Compound, Symmetry, Case, Theory, E_vac − E_CBM [eV]
ordered HfS1.6Se0.4, "C2/m, no. 12", "two-dimensional crystal, 2 layers thick", HISS, 4.9
HfSnS4, "P2_1/m, no. 11", "two-dimensional crystal, layer count 1", HSE06+D3, 5.0